Simulation summary

r2SCAN+rVV10 run on ZnEt2 adsorbed on GaAs(100)-(2×2), ending in As-S pairs, coverage 0.78 per nm², reacted: split into ZnC2H5 (on As and S) and C2H5 (on As), 1 Zn-C bond opened (remark: not checked against measurements; other products may be lower) finished: reactive adsorption energy from the gas (negative if exothermic) = -2.39 eV
harmonic transition-state theory on optB88-vdW//rev-vdW-DF2 run on the reaction HCOOH* → HCO* + OH* on Ru(0001) precovered with 2.9 PF3 per nm², 1.02 nm² cell (remark: the same calculation in rev-vdW-DF2 missed its lab check on clean surfaces' barriers) finished: log10 of the forward rate constant in s⁻¹ (200 °C) = 8.2, log10 of the forward rate constant in s⁻¹ (300 °C) = 8.9, log10 of the forward rate constant in s⁻¹ (400 °C) = 9.4, log10 of the backward rate constant in s⁻¹ (300 °C, per site at unit coverages) = 5.8
rev-vdW-DF2 run on gaseous Ni(thd)2(phen), from the P-1 polymorph, 2 formula units per primitive cell, treated with an ordered model of its disorder finished: dipole moment = 5.93 D, mean Ni-O bond length = 2.012 Å, mean Ni-N bond length = 2.047 Å
r2SCAN+rVV10 run on Mg- and Nb-codoped o-ZrO2 (Pca2₁), Mg at 3.12% and Nb at 6.25% of the cation sublattice, stress-free, single Zr29Nb2MgO64 special quasirandom structure, lowest-barrier path found without constraints for polarization reversal in 32 formula units (remark: not checked against measurements) finished: switching barrier = 31.3 meV per formula unit
DD-PBE0 on HSE06 geometries run on rutile GeO2, Hg at the Ge position (Hg_Ge), charge -1, spin 1/2, about D2h symmetry, nucleus: Ge with 6 O at 1.85 to 1.90 Å, 3.45 Å from the atom with the most spin, mean of 4 alike finished: quadrupole coupling eQVzz/h of ⁷³Ge = 11.8 MHz, net spin on the atom (in its Voronoi cell) = 0.000 electrons
hybrid DFT (HSE06) run on an O vacancy with added H near the interface of SiO2 on Si(001), 1.1 Å into the amorphous SiO2 from interface 1 (remark: one site in one model; not checked against measurements) finished: passivation reaction energy (negative if exothermic) exchanging atoms with H2 molecules (Fermi level at mid-gap of Si) = 0.58 eV
r2SCAN+rVV10 run on hydroxylated hexagonal La2O3(0001) with a surface OH concentration of 10.0 × 10¹⁴ cm⁻², reaction O-H* + O-AlMe2* → (O)2AlMe* + CH4 (later ligand exchange; following O-H* + AlMe3 → O-AlMe2* + CH4; the grafted Al is bonded to one O and one OH of the surface), cell cross-section 1.20 nm² parallel to the surface (remark: other bonds change too) finished: zero-point correction to the activation barrier = -0.01 eV
DFT (r2SCAN) run on amorphous indium gallium oxide with an atomic In:Ga ratio of 1:2, H atom (neighbours Ga at 1.56 Å (which has 3 O), Ga at 2.06 Å (4 O); nearest O at 2.38 and 2.54 Å) at an O vacancy with one H 3.7 Å away (charge 0; as H on metal; the missing O was bonded to 3 Ga; the metals nearest to the vacant site are Ga at 1.8 Å, Ga at 1.9 Å, In at 2.7 Å, Ga at 2.9 Å and Ga at 3.8 Å) (remark: a learned potential made the glass; this form is never the stable one in HSE06) finished: net s spin on the atom (in its PAW sphere) = 0.003 electrons
ωB97M-V/SMD//B3LYP-D4 run on In–P oxidation by H2O2(aq) in InP modeled as the In(OH)2(H2O)-PH2 cluster, 2 additional explicit water molecules, 1 M etchant, stepwise oxidation (remark: this method missed its lab check; B3LYP-D4 and ωB97M-V disagree, so the saddle may be misplaced; probably too high, as this functional overestimates saddles with a long O-O bond; the metal has fewer neighbors than in many solids, so may react far more easily than its film; the metal may hold too few waters; ωB97M-V's barriers on metals are below measured ones) finished: Gibbs energy barrier at 25 °C (largest rise from the reactants or any minimum reached first) = 123.8 kJ/mol, log10 of the Eyring rate per bond in s⁻¹ (25 °C, 1 mol/L of etchant) = -8.9
HSE06 on r2SCAN geometries run on amorphous indium zinc oxide with an atomic In:Zn ratio of 1:3, O atom (bonded to 2 In and 2 Zn at 1.91 to 2.22 Å), defect-free quenched configuration #7 (remark: such values missed their lab check; a learned potential made the glass) finished: quadrupole coupling C_Q of ¹⁷O = 4.07 MHz
HSE06-D3(BJ)//r2SCAN+rVV10 with a CCSD(T) cluster correction run on H-terminated Si(111) (one H per surface Si atom), etch step (*Si)GeCl3 + HF(g) + H2O(g) → *SiH + GeCl3F(g) + H2O(g) (HF breaking the last Ge-Si back bond, with H2O as the proton's relay), computational cell spanning 1.15 nm² in the surface plane (remark: r2SCAN+rVV10 missed its lab check on barriers) finished: activation barrier (from the adsorbed state) = 3.18 eV, transition-state energy (relative to the separated reactants) = 2.49 eV, reverse barrier (from the adsorbed products) = 2.58 eV
r2SCAN + T-matrix and Boltzmann transport run on cassiterite (SnO2), Mn at the Sn position (Mn_Sn), RTA at 300 K, 1×10^20 uncharged defects per cm³, each with 3 unpaired electrons (remark: this method missed its lab check; leaves out scattering by the defect's spin or reorientation) finished: phonon frequency (below which 50% of the heat is carried) = 2.8 THz, phonon mean free path (below which 50% of the heat is carried) = 86 nm
r2SCAN on HSE06 geometries run on monoclinic HfO2 (P21/c), S on O's site next to Zr on Hf's site, charge -1, spin 1/2, on the O site with 3 Hf at a mean 2.08 Å, about C1 symmetry, nucleus: Zr with 6 O at 2.18 to 2.28 Å and 1 S at 2.40 Å, part of the defect and with the most spin finished: net spin on the atom (in its Voronoi cell) = 0.431 electrons
HSE06 on r2SCAN geometries run on an extra Ni atom in amorphous SiOCN with 11% H, Fermi level at mid-gap (remark: not checked against measurements; the glass is a bond-switching model) finished: most stable charge state = 0.00 e
harmonic transition-state theory on RPBE//rev-vdW-DF2 run on dissociation of Si(CH3)3(OC(CH3)(CHC(CH3)(O)))* into acac* and Si(CH3)3* on the Cu(111) surface, acac: acetylacetonate finished: log10 of the backward rate constant in s⁻¹ (300 °C, per site at unit coverages) = 1.1, log10 of the reaction probability per collision from the gas (300 °C) = -29.4
RPBE + harmonic transition-state theory on rescaled r2SCAN geometries and vibrations run on Ti5Si3 (P63/mcm), H migration by the interstitial mechanism, no tunneling, in the slowest direction, within the (001) plane (remark: not checked against measurements) finished: log10 of the diffusivity in m²/s (100 °C) = -24.2, log10 of the diffusivity in m²/s (400 °C) = -15.9, log10 of the diffusivity in m²/s (800 °C) = -12.1, activation energy of diffusion (Arrhenius slope at 400 °C) = 1.37 eV, log10 of the diffusion prefactor D0 in m²/s (400 °C) = -5.6
r2SCAN+rVV10//rev-vdW-DF2 run on reaction Al(iPr-amd)(C2H5)2* → Al(iPr-amd)(C2H5)* + C2H5* on Al/Cu-terminated η2-CuAl(001) (axes b < c < a), iPr-amd: N,N'-diisopropylacetamidinate (remark: the same calculation in rev-vdW-DF2 missed its lab check; the barrier may be too low, as DFT didn't follow the whole path; the top lies below the separated reactants or products) finished: activation barrier from the adsorbed reactant = -0.02 eV, energy of the transition state relative to the gas-phase reactant = -1.34 eV
r2SCAN+rVV10 run on clean Al(111), band of the symmetric C-H stretch of CH3 bonded to Si (3 modes per cell) at the reacting site after the step SiMe3(NMe2) → SiMe3* + NMe2*, cell covering 1.1 square nanometres (remark: such values missed their lab check in r2SCAN+rVV10; the product may have lower forms) finished: harmonic wavenumber (intensity-weighted mean) = 3000 cm-1, anharmonic wavenumber (Morse estimate) = 2873 cm-1, harmonic wavenumber with D in place of H = 2155 cm-1
RPBE on r2SCAN geometries run on α-cristobalite SiO2(101) with 4.9 × 10¹⁴ F atoms/cm², recoil ejection of F from the surface, outermost F atom held by 1 F-Si bond to the surface, recoil direction 50° from the outward normal with random open azimuth, 1.63 nm² cell, 0 K (remark: not checked against measurements) finished: frozen-atom removal energy (to take neutral F far away with every atom frozen) = 6.74 eV
r2SCAN+rVV10 run on wurtzite Al0.67Sc0.33N with P on 2.08% of the anion sites, stress-free, one quasi-random Al32Sc16PN47 cell, uniform polarization reversal through the layered hexagonal structure (remark: not checked against measurements) finished: switching barrier = 116.7 meV per formula unit, energy of the reversed state relative to the start, with the dopants left in place = 12.2 meV per formula unit, spontaneous polarization (half the charge switched along c) = 106.9 μC/cm²
transition-state theory on r2SCAN+rVV10 run on bixbyite-structure In2O3(111) surface hydroxylated with 3.4 bridge-bonded OH per nm², reaction O-H* + O-ZnEt* → (O)2Zn* + C2H6 (later ligand exchange; following O-H* + ZnEt2 → O-ZnEt* + C2H6; the grafted Zn is bonded to one O and one OH of the surface), cell cross-section 1.78 nm² parallel to the surface (remark: this method missed its lab check on barriers; may be largely strain) finished: log10 of the rate constant of crossing the barrier in s⁻¹ (100 °C) = -7.1, log10 of the rate constant of crossing the barrier in s⁻¹ (200 °C) = -3.0, log10 of the rate constant of crossing the barrier in s⁻¹ (300 °C) = -0.3, log10 of the rate constant of crossing the barrier in s⁻¹ (400 °C) = 1.6
r2SCAN+rVV10 run on amorphous GeS2, reaction S-S + CH3OH → S-OCH3 + H-S of one molecule with one S-S bond, at one 2.05 Å bond picked as typical, with the attacked S bonded to 1 S and 1 Ge, and the leaving S to 1 S and 1 Ge at an angle of 93° to the bond, with the molecule beside it, before it reacts (remark: a learned potential made the glass) finished: distance from the attacked S to the leaving S = 2.06 Å, distance from the attacked S to the molecule's O = 3.09 Å, distance from the molecule's O to the transferred H = 0.97 Å, distance from the leaving S to the transferred H = 2.56 Å
rev-vdW-DF2 run on splitting of surface-bound NH3 into surface-bound NH2 and H on the molybdenum (110) surface already carrying 2.3 ethylcyclopentadienyl ligands per square nanometer, 1.75 nm² of surface per periodic cell finished: N-H distance in the transition state (breaking bond) = 1.34 Å, magnitude of the transition state's imaginary frequency (rigid slab) = 1282 cm-1, net Bader charge on the adsorbate in the transition state = -0.31 e, zero-point correction to the forward barrier = -0.19 eV
optB88-vdW//rev-vdW-DF2 run on AlCl3 on hfac-covered Al-terminated θ-CuAl2(001) (2.2 hfac per nm²), 1.83 nm² cell, hfac: hexafluoroacetylacetonate (remark: the same calculation in rev-vdW-DF2 missed its lab check on clean surfaces; the layer rearranges into a lower form than its reference; the search may have missed a lower arrangement of the layer; the clean surface's cell may differ in width) finished: change in adsorption energy from the clean surface (positive if weaker) = 0.54 eV
hybrid DFT (HSE06) run on ZrHfO4 (Pc, No. 7), Si at the Hf position neighboring Sr at the Hf position (Si_Hf–Sr_Hf), polar orthorhombic phase, Hf and Zr in alternate (001) planes, charge -1, spin 1/2, about C1 symmetry, nucleus: O with 2 Hf at 2.07 to 2.12 Å and 1 Zr at 2.15 Å, 2.56 Å from the atom with the most spin (remark: this charge is never the stable one) finished: net p spin on the atom (in its PAW sphere) = 0.037 electrons
rev-vdW-DF2 run on SiHI2 adsorbed on the PF3-precovered (4.3 nm⁻²), Co/Si-terminated CoSi(100) surface, 1.17 nm² of surface per periodic cell finished: net Bader charge on the adsorbate = 0.11 e, work function change on adsorption = 0.05 eV, highest harmonic wavenumber of the adsorbate = 2159 cm-1
HSE06-D3(BJ)//r2SCAN+rVV10 run on Cl/Ge(001)-(2×1), reaction PH3(g) + Cl* → PH2* + HCl(g) (exchange with a surface group; the two bonds swap partners) at a surface Ge atom, cell cross-section 2.56 nm² parallel to the surface (remark: not checked against measurements) finished: adsorption energy before reaction (negative if bound) = -0.19 eV, reaction energy (from the separated reactants to the separated products) = 0.03 eV, reaction energy (from the separated reactants to the adsorbed products, before desorption) = -0.06 eV, desorption energy of the gaseous product = 0.08 eV
PBEsol + non-self-consistent spin-orbit coupling on rescaled r2SCAN geometries run on NbAs (I41md, No. 109), suspended (100)-oriented film, 0.69 nm in thickness,, 4-atomic-layer slab, ordered Cl adsorption on the top side at a coverage of 2.4 × 10¹⁴ atoms/cm², conduction along [010] at 300 K (remark: not checked against measurements; a slightly lower magnetic state may exist) finished: ballistic conductance per width = 3.04 G₀/nm, ballistic conductance per cross-sectional area = 0.342 ×10¹⁵ S/m², ratio to the bulk's ballistic conductance per area = 7.38, ratio to the bulk's conductivity (at the same constant relaxation time) = 3.69
ωB97X-D3(BJ) run on reactant complex of the gas-phase protolysis MoCp2Cl2 + HCl → MoCpCl3 + CpH, calculated as a singlet finished: entropy at 298 K and 1 bar relative to the separated reactants = -142.5 J/(mol K), Cl-H distance (additional bond between the two reactants) = 2.05 Å, Cl-H Mayer bond order (additional bond between the two reactants) = 0.14, total Hirshfeld charge on the first reactant's atoms = 0.10 e
DFT (r2SCAN) run on amorphous indium zinc oxide with an atomic In:Zn ratio of 5:1, Zn atom (bonded to 4 O; 3.48 Å from the defect) at an O vacancy holding one H (charge +1; as H on metal; the missing O was bonded to 3 In and 1 Zn; nearest metals In at 1.8 Å, In at 2.0 Å, Zn at 2.2 Å, In at 2.4 Å and In at 3.4 Å) (remark: not checked against measurements; a learned potential made the glass; includes a lasting rearrangement of the glass; without the cell's charged background, about 0.2 eV higher per unit of positive charge; with the core hole its sign may differ) finished: initial-state Zn 1s binding-energy shift (relative to its element's mean in the defect-free film) = 0.37 eV, initial-state Zn 1s binding-energy shift (relative to the same atom without the defect) = 0.12 eV
PBEsol ΔSCF on r2SCAN+rVV10 geometries run on clean (-111) face of ZrO2 in the monoclinic phase, I atom (in I3Ti; bonded to Ti, and to Zr of the surface) of reacted TiI4 (split into I3Ti (on O and Zr) and I (on Zr)), θ = 0.75 nm⁻² (remark: its lab check passed, but had no case like this; other products may be lower) finished: core-level I 3d5/2 binding energy (from the vacuum level of the adsorbate-free surface, calibrated to one measured line) = 624.60 eV
transition-state theory on r2SCAN+rVV10 run on vitreous MgSiO3, reaction Si-O + H2 → Si-H + H-O of one molecule with one Si-O bond, at a 1.73 Å scissile bond chosen as representative, where the attacked silicon has 4 O ligands and the leaving oxygen binds 2 Si and 1 Mg at 94° and 158° to the bond (remark: not checked against measurements; a learned potential made the glass; other bonds change too; the search is unsure in glasses with a metal; rough, as the saddle's unstable mode wasn't resolved; a higher saddle may lie on the way; no tunnelling or back reaction) finished: log10 of the rate constant in s⁻¹ (once the molecule is beside the bond, 400 °C) = 1.9, log10 of the rate per bond in s⁻¹ (in equilibrium with the gas at 1 bar, 400 °C) = -13.6, log10 of the rate constant in s⁻¹ (once the molecule is beside the bond, 900 °C) = 6.7, log10 of the rate per bond in s⁻¹ (in equilibrium with the gas at 1 bar, 900 °C) = -5.0